interstitial H at the metastable form of the coincidence interface of Si-terminated NiSi2(111) with O-terminated α-quartz SiO2(0001), one solute atom per 0.88 nm², matched at 7:4 surface cells, rotated by 19.1°, SiO2 strained by 2.4% and 2.4%; DFT (r2SCAN) (remark: this method missed its lab check; an idealized interface, with no sites tried inside the SiO2; the partner has distorted; the clean interface may be only metastable; may depend strongly on the coverage; the conductor would break within itself first; the fracture surfaces are metastable; the bare oxygen-rich face may have a lower form); Rice-Wang change in the work of separation per solute atom (negative if embrittling) (solute on the NiSi2 fracture surface): -0.39 eV; change in the work of separation per area (solute on the NiSi2 fracture surface): -0.07 J/m²
clean (110)-oriented molybdenum surface, one impact of a neutral 35 eV Ar atom, incident along the normal, aimed at a point 0.1 Å from the middle of the widest gap between the top atoms, on a line that passes 1.56 Å from Mo at the top and 1.72 Å from Mo at the top, slab at 0 K; r2SCAN molecular dynamics (remark: not checked against measurements; one trajectory, not a mean); number of the slab's bonds left broken: 0.00
gas-phase conversion of Pt(CH₃)₂(CO)₂ to Pt(HCOO)(CH₃)(CO)₂ via protonolysis by HCOOH with release of CH₄; r2SCAN-D4//ωB97X-D3(BJ) (remark: the same calculation in ωB97M-V missed its lab check on transition metals' reaction enthalpies); reaction enthalpy at 298 K: -74.3 kJ/mol
bare anatase TiO2(001), etch step *TiF2 + HF(g) → *TiF2-F + H (on 1 F) (HF splitting its H-F bond; once the site has reacted with 2 HF), 1.28 nm² cell; HSE06-D3(BJ)//r2SCAN+rVV10 (remark: not checked against measurements; the surface is metastable, as it has a lower form); adsorption energy before reaction (negative if bound): -0.72 eV